Relaxed structures from a DFT study of an O vacancy holding one H in amorphous SnO2

They can include metastable forms and reference structures, such as a clean host or a free molecule. Learned potentials proposed many of the starting structures, and made any amorphous part.

A periodic cell (1 H, 103 O and 52 Sn atoms, charge +1), relaxed in r2SCAN:
156
Lattice="12.6305 0 0 0 12.6305 0 0 0 12.6305" pbc="T T T"
Sn 11.997 4.552 0.078
O 1.167 1.228 0.166
Sn 8.253 5.669 0.153
Sn 4.438 6.352 0.248
O 3.815 1.122 0.282
Sn 2.653 2.852 0.345
H 9.816 8.073 0.314
O 0.678 11.097 0.316
O 6.024 11.78 0.483
O 11.939 6.469 0.806
Sn 5.745 1.088 0.934
Sn 1.1 7.619 0.869
O 1.027 3.934 1.019
O 5.766 3.115 1.136
O 3.591 4.697 1.202
O 6.489 5.723 1.175
Sn 9.184 0.077 1.336
O 2.35 9.171 1.35
O 5.338 9.523 1.492
O 9.473 5.956 1.617
O 11.168 3.646 1.68
O 8.194 10.985 1.73
Sn 10.681 7.597 1.924
O 12.289 8.838 1.973
O 7.548 1.019 2.05
O 4.138 7.085 2.079
O 2.456 11.844 2.096
O 2.532 2.246 2.316
O 10.633 11.581 2.283
O 8.363 3.788 2.44
O 1.383 6.459 2.383
Sn 0.993 10.394 2.365
Sn 6.171 11.118 2.449
O 5.076 0.268 2.746
Sn 6.389 4.384 2.709
Sn 0.58 3.073 2.788
O 9.07 8.522 2.755
Sn 3.839 8.93 2.821
O 9.947 1.345 2.954
Sn 2.962 5.554 3.045
O 0.239 1.196 3.133
Sn 10.229 4.636 3.125
Sn 3.156 0.691 3.356
Sn 9.279 10.421 3.432
Sn 8.335 2.215 3.747
Sn 11.362 0.168 3.847
O 4.819 5.105 3.83
O 10.483 6.564 3.812
O 2.079 9.32 3.82
O 4.926 10.281 3.929
O 2.003 4.021 3.967
O 12.077 4.201 4.033
O 7.316 6.02 3.978
O 0.005 11.154 3.983
O 6.46 2.807 4.082
O 7.415 10.903 4.077
Sn 8.765 7.417 4.617
O 4.084 7.807 4.592
O 4.009 1.905 4.82
O 9.451 3.797 4.784
O 1.912 6.382 4.885
Sn 5.649 6.647 4.939
O 9.891 11.747 4.891
O 2.44 12.293 4.936
O 9.496 9.256 5.138
O 6.931 8.229 5.294
O 7.999 1.256 5.51
Sn 0.847 4.793 5.517
Sn 2.014 8.261 5.545
Sn 6.377 10.176 5.606
O 12.013 0.513 5.742
Sn 5.91 1.504 5.734
O 5.559 12.138 5.675
Sn 0.667 11.568 5.936
O 1.111 2.737 6.124
O 8.973 6.356 6.375
O 0.23 8.042 6.365
O 2.065 10.197 6.362
Sn 3.718 11.529 6.352
Sn 3.162 2.693 6.544
Sn 10.022 4.487 6.656
O 2.694 4.675 6.714
O 11.94 4.992 6.727
O 5.516 5.856 6.749
Sn 9.763 10.637 6.687
O 5.258 3.08 6.792
O 4.863 9.84 6.84
O 11.769 10.571 6.831
O 10.552 2.494 7.014
O 3.788 0.8 7.152
O 3.032 7.843 7.235
O 7.726 10.525 7.181
Sn 12.468 1.734 7.314
O 8.198 3.607 7.307
Sn 8.795 1.582 7.445
O 1.124 0.143 7.604
O 10.089 8.724 7.663
O 6.851 1.109 7.763
Sn 3.716 6.08 7.8
O 9.721 12.417 7.928
Sn 6.396 4.296 8.006
Sn 12.124 8.86 7.973
Sn 8.883 7.162 8.28
O 3.344 11.189 8.346
O 2.49 2.464 8.534
O 10.032 5.435 8.567
Sn 3.874 9.263 8.656
Sn 2.784 0.379 8.926
O 4.543 4.582 8.878
O 7.316 5.854 8.983
O 4.745 7.424 9.031
O 7.444 8.362 9.045
O 12.523 7.21 9.118
O 12.244 2.122 9.202
Sn 7.293 10.363 9.28
O 2.323 5.733 9.352
O 12.275 10.136 9.456
Sn 6.251 1.117 9.702
O 9.232 1.765 9.66
O 6.561 3.134 9.708
O 2.304 8.877 9.745
O 5.375 10.097 9.827
O 9.294 10.382 9.78
Sn 2.872 3.869 9.865
O 4.388 0.818 9.992
O 7.553 12.254 9.951
Sn 11.168 6.039 10.061
O 9.94 7.612 10.114
Sn 9.697 12.365 10.079
Sn 6.271 7.126 10.273
Sn 1.495 7.249 10.432
O 1.705 0.028 10.572
O 11.566 12.417 10.828
Sn 0.25 1.443 10.964
O 1.545 3.118 11.137
O 0.14 5.504 11.068
Sn 9.538 2.762 11.365
O 5.597 5.507 11.375
Sn 9.15 8.974 11.445
O 7.332 9.832 11.438
Sn 12.292 10.382 11.377
O 3.987 3.458 11.479
O 10.145 4.94 11.565
O 7.865 7.188 11.615
O 6.474 1.576 11.715
Sn 5.972 3.537 11.671
O 0.371 8.418 11.75
O 11.471 2.724 11.789
O 5.138 7.998 11.797
O 3.567 10.83 11.862
O 9.335 0.824 12.137
O 7.972 3.805 12.085
Sn 5.35 10.054 12.078
O 2.501 6.756 12.162
O 10.474 10.257 12.173
Sn 2.423 12.232 12.609

A periodic cell (1 H, 103 O and 52 Sn atoms, charge +1), relaxed in HSE06:
156
Lattice="12.6305 0 0 0 12.6305 0 0 0 12.6305" pbc="T T T"
O 1.172 1.216 0.142
Sn 11.989 4.56 0.079
Sn 8.261 5.666 0.154
Sn 4.422 6.352 0.228
O 3.806 1.12 0.291
Sn 2.642 2.839 0.335
H 9.758 8.046 0.329
O 0.691 11.078 0.301
O 6.017 11.777 0.496
O 11.945 6.475 0.816
Sn 5.737 1.083 0.932
Sn 1.103 7.624 0.867
O 1.011 3.907 1.007
O 5.767 3.11 1.132
O 3.581 4.696 1.181
O 6.504 5.7 1.163
Sn 9.155 0.11 1.379
O 2.352 9.164 1.367
O 5.33 9.528 1.491
O 9.478 5.96 1.609
O 11.15 3.668 1.671
O 8.172 11.02 1.765
Sn 10.682 7.604 1.917
O 4.14 7.082 2.05
O 12.299 8.833 1.975
O 7.525 1.05 2.062
O 2.431 11.855 2.093
O 2.512 2.228 2.313
O 10.595 11.597 2.303
O 1.411 6.455 2.359
Sn 1.008 10.383 2.372
O 8.363 3.804 2.467
Sn 6.155 11.114 2.455
O 5.06 0.257 2.736
Sn 6.39 4.38 2.694
Sn 0.585 3.079 2.783
O 9.101 8.543 2.769
Sn 3.845 8.911 2.823
O 9.913 1.337 2.994
Sn 2.975 5.551 3.025
O 0.185 1.226 3.122
Sn 10.235 4.649 3.124
Sn 3.159 0.689 3.353
Sn 9.259 10.432 3.446
Sn 11.354 0.164 3.848
Sn 8.33 2.246 3.771
O 4.833 5.119 3.796
O 10.463 6.571 3.798
O 2.088 9.3 3.822
O 2.007 4.033 3.949
O 4.929 10.264 3.921
O 12.093 4.221 4.006
O 7.32 6.043 3.981
O 0.017 11.168 3.973
O 6.458 2.824 4.087
O 7.398 10.899 4.088
Sn 8.761 7.424 4.622
O 4.091 7.774 4.563
O 4.008 1.9 4.83
O 9.474 3.808 4.787
O 1.887 6.388 4.882
Sn 5.656 6.642 4.938
O 9.896 11.734 4.902
O 2.447 12.295 4.924
O 9.468 9.261 5.149
O 6.922 8.232 5.299
O 7.986 1.289 5.523
Sn 0.854 4.79 5.502
Sn 2.007 8.257 5.55
Sn 6.376 10.175 5.615
O 12.02 0.511 5.731
Sn 5.903 1.506 5.734
O 5.553 12.145 5.682
Sn 0.662 11.564 5.932
O 1.12 2.748 6.137
O 2.067 10.207 6.331
Sn 3.711 11.536 6.347
O 8.99 6.371 6.38
O 0.246 8.07 6.4
Sn 3.168 2.694 6.553
Sn 10.026 4.492 6.661
O 2.704 4.673 6.705
O 11.938 4.98 6.692
O 5.504 5.834 6.731
Sn 9.758 10.633 6.688
O 5.263 3.066 6.802
O 4.856 9.856 6.829
O 11.761 10.58 6.842
O 10.551 2.496 7.029
O 3.772 0.796 7.145
O 3.065 7.838 7.208
O 7.726 10.516 7.195
Sn 12.474 1.728 7.298
O 8.207 3.619 7.321
Sn 8.793 1.596 7.451
O 1.132 0.147 7.579
O 10.09 8.735 7.68
O 6.866 1.13 7.78
Sn 3.719 6.077 7.796
O 9.702 12.423 7.926
Sn 6.394 4.291 8.011
Sn 12.115 8.87 7.991
Sn 8.888 7.164 8.283
O 3.333 11.179 8.331
O 2.523 2.464 8.538
O 10.05 5.457 8.56
Sn 3.889 9.261 8.644
Sn 2.791 0.372 8.918
O 4.543 4.586 8.869
O 7.306 5.863 8.96
O 4.766 7.425 9.009
O 12.514 7.222 9.138
O 7.466 8.361 9.072
O 12.266 2.084 9.185
Sn 7.299 10.362 9.295
O 2.335 5.728 9.359
O 12.31 10.125 9.473
Sn 6.261 1.122 9.709
O 9.24 1.765 9.692
O 6.543 3.137 9.715
O 2.334 8.839 9.723
O 5.385 10.088 9.817
O 9.289 10.397 9.809
Sn 2.882 3.865 9.866
O 7.557 12.257 9.946
O 4.41 0.781 9.959
Sn 11.163 6.044 10.071
O 9.934 7.606 10.119
Sn 9.697 12.375 10.054
Sn 6.27 7.117 10.267
Sn 1.496 7.245 10.428
O 1.712 0.043 10.559
O 11.542 12.412 10.836
Sn 0.25 1.438 10.954
O 1.556 3.109 11.128
O 0.126 5.509 11.074
Sn 9.544 2.747 11.399
O 5.582 5.504 11.375
Sn 9.137 8.957 11.44
O 7.328 9.824 11.446
Sn 12.286 10.363 11.387
O 3.99 3.444 11.475
O 10.151 4.941 11.569
O 7.862 7.161 11.601
O 6.459 1.581 11.718
Sn 5.971 3.539 11.681
O 11.479 2.737 11.769
O 5.148 7.993 11.791
O 0.4 8.415 11.75
O 3.583 10.84 11.88
O 7.978 3.812 12.071
Sn 5.351 10.047 12.085
O 9.342 0.846 12.193
O 2.502 6.767 12.154
O 10.5 10.165 12.184
Sn 2.418 12.226 12.606

A periodic cell (104 O and 52 Sn atoms), relaxed in r2SCAN:
156
Lattice="12.6305 0 0 0 12.6305 0 0 0 12.6305" pbc="T T T"
Sn 12.019 4.552 0.077
Sn 8.458 5.922 0.105
O 1.152 1.254 0.157
Sn 4.442 6.409 0.201
O 9.641 7.715 0.222
O 3.812 1.121 0.277
Sn 2.679 2.87 0.319
O 0.657 11.102 0.309
O 6.035 11.802 0.452
Sn 5.746 1.105 0.919
O 12.045 6.389 0.941
Sn 1.101 7.623 0.87
O 1.079 3.978 1.008
O 5.791 3.133 1.144
O 3.621 4.718 1.144
O 6.615 5.723 1.067
Sn 9.176 0.042 1.333
O 2.354 9.188 1.331
O 5.314 9.553 1.453
O 11.269 3.584 1.712
O 9.543 5.794 1.733
O 8.194 10.941 1.71
Sn 10.686 7.524 1.939
O 4.25 7.086 2.05
O 12.276 8.828 1.958
O 7.531 0.956 2.07
O 2.426 11.855 2.085
O 2.54 2.254 2.291
O 10.633 11.556 2.274
Sn 0.981 10.384 2.358
Sn 6.169 11.124 2.421
O 8.409 3.682 2.454
O 1.54 6.618 2.46
Sn 6.502 4.42 2.65
O 5.052 0.263 2.722
Sn 0.585 3.062 2.75
O 9.1 8.484 2.797
Sn 3.834 8.909 2.798
O 9.946 1.317 2.947
Sn 3.029 5.524 3.001
O 0.266 1.182 3.139
Sn 10.271 4.566 3.166
Sn 3.138 0.694 3.342
Sn 9.276 10.397 3.426
Sn 11.37 0.157 3.831
Sn 8.33 2.162 3.769
O 4.881 5.084 3.764
O 2.086 9.339 3.812
O 2.009 4.043 3.928
O 10.526 6.527 3.883
O 4.935 10.256 3.904
O 7.35 6.01 3.955
O 12.629 11.141 3.986
O 6.468 2.795 4.08
O 12.097 4.137 4.066
O 7.412 10.914 4.057
O 4.069 7.759 4.546
Sn 8.807 7.402 4.624
O 3.991 1.901 4.809
O 9.46 3.758 4.816
O 1.886 6.373 4.941
Sn 5.664 6.641 4.89
O 9.89 11.747 4.873
O 2.425 12.297 4.925
O 9.474 9.27 5.151
O 6.937 8.221 5.264
O 7.995 1.217 5.529
Sn 0.848 4.771 5.512
Sn 1.948 8.263 5.521
Sn 6.369 10.169 5.579
O 5.542 12.139 5.646
O 12.002 0.521 5.732
Sn 5.902 1.504 5.707
Sn 0.651 11.577 5.942
O 1.119 2.717 6.115
O 0.157 8.098 6.331
O 2.041 10.199 6.344
Sn 3.704 11.528 6.33
O 8.972 6.346 6.379
Sn 3.159 2.674 6.546
Sn 10.022 4.485 6.678
O 2.678 4.645 6.703
O 11.949 4.955 6.745
O 5.473 5.844 6.688
Sn 9.74 10.659 6.681
O 5.246 3.071 6.774
O 4.839 9.841 6.807
O 11.748 10.613 6.857
O 10.542 2.488 7.042
O 3.788 0.79 7.146
O 2.968 7.855 7.211
O 7.699 10.574 7.15
Sn 12.458 1.739 7.307
O 8.189 3.602 7.299
Sn 8.778 1.586 7.46
O 1.121 0.159 7.602
O 10.062 8.745 7.631
Sn 3.677 6.084 7.736
O 6.834 1.136 7.781
O 9.709 12.431 7.933
Sn 6.38 4.293 7.974
Sn 12.082 8.879 7.972
Sn 8.854 7.176 8.269
O 3.299 11.188 8.319
O 2.532 2.464 8.551
O 10.014 5.433 8.58
Sn 3.832 9.272 8.624
O 4.533 4.604 8.825
Sn 2.8 0.384 8.931
O 7.269 5.873 8.888
O 7.375 8.389 8.93
O 4.691 7.435 8.953
O 12.522 7.221 9.09
O 12.271 2.158 9.192
O 2.323 5.738 9.338
Sn 7.263 10.38 9.253
O 12.261 10.137 9.469
Sn 6.265 1.167 9.732
O 9.217 1.773 9.684
O 6.552 3.184 9.715
O 9.269 10.391 9.734
O 2.294 8.881 9.755
O 5.34 10.106 9.785
Sn 2.914 3.887 9.87
O 4.425 0.738 9.996
O 9.937 7.656 10.03
O 7.539 12.27 9.954
Sn 11.158 6.079 10.06
Sn 9.679 12.363 10.087
Sn 6.196 7.126 10.177
Sn 1.48 7.247 10.424
O 1.704 0.06 10.568
O 11.556 12.435 10.818
Sn 0.24 1.466 10.953
O 1.562 3.147 11.132
O 0.141 5.545 11.067
O 5.457 5.533 11.292
Sn 9.492 2.774 11.397
O 4.045 3.385 11.449
O 7.774 7.155 11.366
Sn 9.108 8.968 11.408
O 7.303 9.862 11.399
Sn 12.248 10.368 11.394
O 10.2 5.021 11.597
O 6.528 1.649 11.733
Sn 6.035 3.637 11.715
O 5.092 8.041 11.732
O 11.446 2.756 11.759
O 0.339 8.405 11.752
O 3.547 10.857 11.845
Sn 5.331 10.079 12.039
O 8.026 3.958 12.062
O 10.416 10.283 12.141
O 9.334 0.831 12.158
O 2.488 6.77 12.158
Sn 2.4 12.246 12.604

A periodic cell (1 H, 103 O and 52 Sn atoms, net moment 1 μB), relaxed in r2SCAN:
156
Lattice="12.6305 0 0 0 12.6305 0 0 0 12.6305" pbc="T T T"
O 1.111 1.369 0.115
Sn 12.084 4.658 0.123
Sn 8.552 5.664 0.129
H 9.958 8.58 0.131
O 3.788 1.099 0.243
Sn 4.51 6.377 0.167
O 9.246 1.351 0.349
Sn 2.747 2.903 0.307
O 0.598 11.158 0.413
O 6.207 11.728 0.379
Sn 5.713 0.969 0.885
Sn 1.239 7.685 0.91
Sn 8.907 12.152 0.898
O 1.171 4.05 1.005
O 6.757 5.337 0.983
O 3.746 4.708 1.142
O 5.891 2.944 1.178
O 12.327 6.374 1.23
O 2.381 9.307 1.334
O 5.1 9.615 1.366
O 11.367 3.623 1.702
O 8.087 10.467 1.687
O 9.654 5.879 1.773
O 4.772 7.015 2.012
O 12.376 8.835 2.044
O 2.398 11.94 2.066
O 7.564 0.474 2.201
O 2.619 2.31 2.295
O 10.364 11.709 2.296
O 2.225 7.002 2.446
Sn 10.99 7.36 2.35
Sn 6.143 10.975 2.421
O 8.498 3.509 2.486
Sn 1.077 10.448 2.481
O 4.997 0.101 2.647
Sn 0.653 3.053 2.713
Sn 6.623 4.213 2.683
O 9.353 8.402 2.799
Sn 3.78 8.64 2.777
Sn 3.328 5.492 3.005
O 0.357 1.149 3.077
Sn 3.139 0.709 3.348
Sn 10.278 4.293 3.262
Sn 9.252 10.355 3.436
O 10.225 1.803 3.514
Sn 8.294 1.767 3.624
Sn 11.365 0.231 3.799
O 2.046 4.241 3.832
O 5.065 4.836 3.805
O 7.442 5.957 3.894
O 2.16 9.335 3.903
O 5.007 9.905 3.877
O 6.514 2.551 3.99
O 12.575 11.168 4.007
O 12.152 4.006 4.103
O 10.615 6.373 4.071
O 7.395 10.885 4.072
O 3.953 7.199 4.422
Sn 8.842 7.296 4.67
O 4.046 1.891 4.774
O 1.163 6.586 4.845
Sn 5.762 6.498 4.867
O 9.914 11.691 4.871
O 2.402 12.282 4.902
O 9.361 4.017 4.974
O 9.429 9.203 5.149
O 6.928 8.134 5.234
O 7.972 1.11 5.546
Sn 0.884 4.768 5.481
Sn 6.311 10.074 5.545
O 5.461 12.047 5.53
Sn 1.688 8.31 5.612
O 12.01 0.658 5.701
Sn 5.904 1.408 5.739
O 1.321 2.721 5.953
Sn 0.588 11.715 6.01
Sn 3.646 11.529 6.331
O 1.91 10.252 6.377
Sn 3.278 2.746 6.509
O 2.799 4.783 6.51
O 8.962 6.349 6.468
O 0.013 8.207 6.601
Sn 9.694 10.617 6.644
O 5.332 3.095 6.717
O 5.597 5.861 6.73
Sn 10.03 4.425 6.785
O 12.076 4.386 6.849
O 4.772 9.83 6.805
O 11.703 10.755 6.98
O 3.838 0.803 7.11
O 10.455 2.402 7.141
O 2.961 7.86 7.115
O 7.622 10.483 7.101
Sn 12.491 2.038 7.194
O 8.197 3.558 7.413
Sn 8.712 1.507 7.469
O 1.108 0.338 7.588
Sn 3.75 6.134 7.701
O 10.058 8.784 7.654
O 6.761 1.047 7.759
O 9.591 12.308 7.904
Sn 6.434 4.295 8.026
Sn 12.014 9.1 8.194
Sn 8.877 7.196 8.303
O 3.203 11.216 8.308
O 2.66 2.563 8.494
O 10.128 5.485 8.597
Sn 3.749 9.275 8.595
O 4.588 4.658 8.79
Sn 2.782 0.457 8.898
O 7.303 8.324 8.908
O 7.352 5.843 9.025
O 4.678 7.457 8.985
O 12.483 2.448 9.092
O 12.474 7.401 9.24
Sn 7.117 10.309 9.155
O 2.362 5.726 9.287
O 9.133 10.187 9.642
Sn 6.282 1.125 9.741
O 8.872 1.562 9.693
O 6.463 3.145 9.729
O 2.156 8.883 9.671
O 5.205 10.127 9.745
O 11.973 10.43 9.713
Sn 3.071 3.905 9.882
O 7.428 12.118 9.935
O 4.403 0.768 9.98
Sn 9.617 12.127 9.978
Sn 11.178 6.162 10.13
O 9.852 7.673 10.083
Sn 6.259 7.136 10.243
Sn 1.533 7.182 10.418
O 1.606 0.172 10.52
O 11.054 0.626 10.851
Sn 0.253 1.691 10.865
O 1.691 3.233 11.128
O 0.22 5.611 11.086
O 5.575 5.515 11.302
O 7.111 9.717 11.284
Sn 9.666 2.321 11.376
Sn 8.959 9.038 11.428
O 4.178 3.417 11.5
O 11.482 3.114 11.558
O 6.561 1.562 11.739
O 7.833 7.193 11.689
O 5.049 8.023 11.685
Sn 12.16 10.163 11.674
Sn 6.219 3.592 11.773
O 8.294 3.866 11.801
O 0.404 8.324 11.817
O 3.461 10.947 11.781
O 10.391 5.554 11.879
O 9.594 11.181 11.909
Sn 5.208 10.088 11.991
O 2.557 6.778 12.176
Sn 2.296 12.317 12.57

A periodic cell (1 H, 103 O and 52 Sn atoms, net moment 1 μB), relaxed in HSE06:
156
Lattice="12.6305 0 0 0 12.6305 0 0 0 12.6305" pbc="T T T"
O 1.121 1.352 0.095
Sn 12.069 4.662 0.124
Sn 8.546 5.666 0.115
Sn 4.489 6.366 0.144
H 9.966 8.642 0.089
O 3.784 1.105 0.253
O 9.246 1.354 0.341
Sn 2.733 2.893 0.302
O 0.63 11.131 0.402
O 6.178 11.726 0.399
Sn 5.709 0.969 0.881
Sn 1.244 7.68 0.923
Sn 8.914 12.168 0.917
O 1.147 4.02 0.995
O 6.782 5.348 1.004
O 3.729 4.701 1.126
O 5.916 2.942 1.16
O 12.313 6.39 1.206
O 2.389 9.29 1.362
O 5.113 9.596 1.365
O 11.357 3.664 1.719
O 9.652 5.914 1.741
O 8.078 10.497 1.71
O 4.734 7.009 1.974
O 12.39 8.828 2.049
O 2.384 11.945 2.072
O 7.567 0.501 2.191
O 2.602 2.293 2.296
Sn 10.983 7.373 2.332
O 10.346 11.717 2.319
Sn 6.131 10.97 2.413
O 8.511 3.534 2.526
O 2.206 6.978 2.457
Sn 1.092 10.437 2.493
O 4.995 0.1 2.641
Sn 0.652 3.063 2.717
Sn 6.634 4.213 2.666
O 9.383 8.436 2.816
Sn 3.785 8.627 2.783
Sn 3.341 5.49 2.985
O 0.315 1.176 3.064
Sn 3.149 0.706 3.348
Sn 10.287 4.326 3.28
O 10.208 1.79 3.535
Sn 9.231 10.371 3.453
Sn 8.289 1.777 3.618
Sn 11.36 0.235 3.803
O 2.059 4.25 3.823
O 5.088 4.855 3.768
O 7.458 5.979 3.913
O 2.157 9.307 3.91
O 5.004 9.905 3.864
O 6.514 2.557 3.978
O 10.6 6.387 4.041
O 12.588 11.185 3.999
O 12.172 4.031 4.095
O 7.372 10.89 4.073
O 3.984 7.189 4.391
Sn 8.842 7.311 4.68
O 4.048 1.879 4.787
Sn 5.774 6.493 4.868
O 1.185 6.574 4.91
O 9.915 11.681 4.884
O 2.41 12.284 4.895
O 9.402 4.036 4.995
O 6.911 8.14 5.241
O 9.392 9.214 5.161
O 7.963 1.142 5.546
Sn 0.904 4.751 5.484
Sn 6.3 10.076 5.542
O 5.456 12.056 5.549
Sn 1.688 8.311 5.629
O 12.017 0.659 5.698
Sn 5.907 1.412 5.728
O 1.33 2.716 5.966
Sn 0.577 11.711 6.012
Sn 3.637 11.535 6.33
O 1.905 10.264 6.355
Sn 3.281 2.73 6.522
O 2.801 4.76 6.536
O 8.989 6.371 6.474
O 0.016 8.235 6.605
O 5.33 3.077 6.721
O 5.581 5.832 6.712
Sn 9.683 10.624 6.655
Sn 10.042 4.418 6.804
O 12.082 4.356 6.835
O 4.756 9.838 6.785
O 11.688 10.758 6.981
O 3.813 0.792 7.114
O 2.975 7.85 7.11
O 7.609 10.47 7.108
Sn 12.492 2.036 7.192
O 10.453 2.398 7.169
O 8.201 3.564 7.423
Sn 8.706 1.513 7.471
O 1.104 0.333 7.576
Sn 3.753 6.123 7.705
O 10.046 8.798 7.666
O 6.765 1.067 7.759
O 9.559 12.311 7.918
Sn 6.431 4.285 8.023
Sn 11.995 9.095 8.19
Sn 8.882 7.194 8.306
O 3.197 11.2 8.298
O 2.677 2.55 8.501
O 10.144 5.497 8.596
Sn 3.765 9.264 8.584
O 4.59 4.652 8.791
Sn 2.769 0.439 8.892
O 7.335 8.323 8.948
O 7.343 5.846 9.001
O 4.711 7.449 8.954
O 12.507 2.425 9.087
O 12.478 7.404 9.246
Sn 7.115 10.305 9.154
O 2.386 5.721 9.311
Sn 6.261 1.121 9.728
O 8.865 1.568 9.714
O 6.453 3.135 9.724
O 2.214 8.841 9.687
O 5.213 10.109 9.729
O 9.131 10.21 9.655
O 12.046 10.385 9.708
Sn 3.072 3.89 9.879
O 7.404 12.12 9.907
O 4.395 0.752 9.954
Sn 9.567 12.159 10
Sn 11.179 6.174 10.133
O 9.858 7.678 10.077
Sn 6.263 7.121 10.237
Sn 1.532 7.173 10.422
O 1.608 0.171 10.514
O 11.045 0.633 10.832
Sn 0.253 1.681 10.861
O 1.697 3.22 11.123
O 0.206 5.615 11.089
O 5.598 5.507 11.322
O 7.101 9.73 11.287
Sn 9.671 2.325 11.384
Sn 8.944 9.053 11.404
O 4.173 3.422 11.498
O 11.485 3.101 11.573
O 6.531 1.551 11.725
O 7.844 7.19 11.668
O 5.059 8.007 11.672
Sn 12.199 10.147 11.66
Sn 6.215 3.574 11.76
O 8.283 3.861 11.804
O 0.43 8.319 11.827
O 3.483 10.954 11.808
O 10.379 5.529 11.855
O 9.527 11.226 11.906
Sn 5.209 10.07 12
O 2.553 6.78 12.179
Sn 2.302 12.312 12.576

A periodic cell (1 H, 103 O and 52 Sn atoms, charge -1), relaxed in r2SCAN:
156
Lattice="12.6305 0 0 0 12.6305 0 0 0 12.6305" pbc="T T T"
O 1.068 1.323 0.104
Sn 12.086 4.657 0.13
Sn 8.538 5.66 0.072
O 3.738 1.065 0.211
Sn 4.514 6.372 0.158
Sn 2.735 2.874 0.299
O 0.511 11.065 0.304
O 9.286 1.448 0.43
O 6.213 11.733 0.373
H 10.066 8.056 0.498
Sn 5.652 0.957 0.867
O 6.727 5.285 0.933
Sn 1.199 7.646 0.948
Sn 8.891 12.239 0.944
O 1.174 4.026 0.992
O 3.745 4.707 1.142
O 5.859 2.92 1.195
O 12.307 6.328 1.277
O 2.361 9.282 1.327
O 5.104 9.625 1.367
O 11.375 3.612 1.713
O 9.561 5.769 1.745
O 8.095 10.517 1.698
O 4.774 7.02 2.002
O 12.344 8.839 2.013
O 2.304 11.927 2.025
Sn 10.758 7.438 2.056
O 7.527 0.5 2.227
O 2.614 2.305 2.283
O 10.368 11.708 2.306
Sn 1.022 10.406 2.447
Sn 6.144 10.98 2.429
O 8.489 3.503 2.512
O 2.23 6.999 2.469
O 4.939 0.073 2.624
Sn 0.639 3.066 2.719
Sn 6.619 4.21 2.68
Sn 3.774 8.643 2.77
O 9.158 8.411 2.875
Sn 3.337 5.488 3.001
O 0.385 1.161 3.126
Sn 10.284 4.378 3.239
Sn 3.076 0.688 3.328
O 10.23 1.782 3.51
Sn 9.236 10.369 3.466
Sn 8.303 1.792 3.638
Sn 11.37 0.226 3.809
O 2.05 4.237 3.827
O 5.066 4.837 3.807
O 7.442 5.949 3.897
O 10.598 6.442 3.901
O 2.148 9.339 3.898
O 5.013 9.898 3.882
O 6.505 2.554 4.004
O 12.573 11.163 4.011
O 12.15 4.027 4.111
O 7.386 10.908 4.089
O 3.972 7.211 4.421
Sn 8.87 7.315 4.652
O 4.022 1.874 4.759
Sn 5.777 6.505 4.867
O 1.212 6.583 4.879
O 9.916 11.71 4.89
O 2.402 12.261 4.899
O 9.394 4.032 4.959
O 9.459 9.227 5.185
O 6.946 8.134 5.259
O 7.967 1.119 5.546
Sn 0.894 4.77 5.479
O 5.466 12.046 5.536
Sn 1.705 8.318 5.618
Sn 6.325 10.069 5.559
O 12.014 0.654 5.712
Sn 5.891 1.414 5.724
O 1.322 2.721 5.945
Sn 0.592 11.705 6.011
Sn 3.658 11.526 6.336
O 1.929 10.258 6.394
Sn 3.28 2.751 6.496
O 2.808 4.785 6.515
O 9.014 6.361 6.451
O 0.028 8.244 6.602
O 5.329 3.103 6.704
O 5.607 5.864 6.731
Sn 9.712 10.63 6.671
Sn 10.05 4.434 6.772
O 4.786 9.827 6.815
O 12.094 4.394 6.855
O 11.715 10.778 7.018
O 3.841 0.804 7.104
O 10.458 2.417 7.138
O 2.976 7.866 7.13
O 7.637 10.501 7.109
Sn 12.497 2.038 7.189
Sn 8.702 1.535 7.449
O 8.197 3.58 7.393
O 1.124 0.337 7.577
Sn 3.762 6.139 7.711
O 10.09 8.785 7.673
O 6.754 1.082 7.754
O 9.589 12.36 7.895
Sn 6.44 4.308 8.03
Sn 12.044 9.107 8.22
Sn 8.911 7.193 8.295
O 3.247 11.219 8.325
O 2.652 2.569 8.477
O 10.144 5.467 8.591
Sn 3.782 9.271 8.617
O 4.59 4.649 8.781
Sn 2.782 0.462 8.887
O 7.335 8.329 8.87
O 7.378 5.853 9.029
O 4.721 7.457 8.989
O 12.49 2.445 9.084
O 12.51 7.373 9.226
Sn 7.167 10.301 9.171
O 2.385 5.721 9.303
O 9.197 10.264 9.6
Sn 6.272 1.153 9.735
O 8.839 1.606 9.711
O 6.455 3.167 9.739
O 2.208 8.859 9.703
O 5.251 10.114 9.771
O 12.107 10.377 9.753
Sn 3.082 3.89 9.878
O 7.391 12.134 9.912
O 4.388 0.828 9.973
Sn 9.555 12.215 9.973
Sn 11.209 6.14 10.118
O 9.884 7.656 10.072
Sn 6.316 7.178 10.26
Sn 1.548 7.171 10.44
O 1.603 0.171 10.495
O 11.032 0.667 10.834
Sn 0.241 1.678 10.858
O 1.707 3.19 11.117
O 0.243 5.575 11.078
O 5.594 5.538 11.279
O 7.207 9.678 11.27
Sn 9.674 2.338 11.403
Sn 9.155 9.132 11.436
O 4.179 3.441 11.515
O 11.496 3.121 11.554
O 6.545 1.569 11.744
O 7.898 7.246 11.706
O 5.085 8.034 11.698
Sn 11.972 9.987 11.694
Sn 6.213 3.607 11.799
O 8.284 3.866 11.771
O 0.384 8.243 11.832
O 3.497 10.947 11.783
O 10.398 5.527 11.854
O 9.448 11.365 11.894
Sn 5.258 10.091 11.989
O 2.564 6.772 12.199
Sn 2.225 12.251 12.521
